compound, symmetry, method, result
Y4FeGe8, Pmm2, r2SCAN meta-GGA, density of states within about 0.4 eV of the Fermi level 0.411 states/eV per atom; spin polarisation near the Fermi level -15.83 %; largest spin moment on one atom 2.132 μB
ScNiPt3Au, R3m, HSE06 hybrid DFT, density of states within about 0.4 eV of the Fermi level 0.427 states/eV per atom